Calculated properties

According to LAK on r2SCAN geometries, a Zn atom (bonded to 3 O and 1 H; to 4 O without the defect; 1.77 Å from the defect) at an O vacancy holding two H (charge +2; as one H on metal and a hydroxyl; the missing O was bonded to 2 In, 1 Ga and 1 Zn; nearest metals Ga at 1.7 Å, Zn at 2.0 Å, In at 2.6 Å, In at 2.9 Å and Ga at 3.1 Å) in a-InGaZnO4 (low density, 5.53 g/cc) (remark: such values missed their lab check; a learned potential made the glass) has a zinc-67 quadrupolar coupling C_Q of -24.7 MHz.
According to B2GP-PLYP-D3(BJ)//ωB97X-D3(BJ), gaseous CFI2 (name: fluorodiiodomethyl radical) (remark: not checked against measurements) has a VIE of 8.11 eV, an EA_vert of 1.07 eV, an electron affinity (adiabatic) of 2.41 eV and an E(neutral) − E(anion) at the anion's equilibrium geometry of 3.25 eV.